Compound	Theory	Result
Langmuir–Hinshelwood reaction between Mo(NH₂)F₃* and H* giving Mo(NH₂)F₂* and HF* on Mo/N-terminated beta-Mo₂N(001)	rev-vdW-DF2	Mo-F separation at the saddle point for the dissociating bond 3.11 Å; F-H bond length in the transition state (forming bond) 0.98 Å; magnitude of the imaginary vibrational wavenumber at the saddle point, slab kept rigid 47 1/cm; net atomic Bader charges summed over the adsorbate in the transition state -1.03 e; ZPE difference between transition state and initial state 0.07 eV
MoF₃(ads) → MoF₂(ads) + F(ads) on the Mo(110) surface	rev-vdW-DF2	Mo-F separation at the saddle point for the dissociating bond 2.26 Å; magnitude of the imaginary vibrational wavenumber at the saddle point, slab kept rigid 93 1/cm; net atomic Bader charges summed over the adsorbate in the transition state -1.19 e; ZPE difference between transition state and initial state -0.03 eV
Mo(PF₃)₅(ads) → Mo(PF₃)₄(ads) + PF₃(ads) on Mo₃Si(110) with Si termination	rev-vdW-DF2	Mo-F separation at the saddle point for the dissociating bond 2.74 Å; magnitude of the imaginary vibrational wavenumber at the saddle point, slab kept rigid 28 1/cm; net atomic Bader charges summed over the adsorbate in the transition state -0.58 e; ZPE difference between transition state and initial state 0.00 eV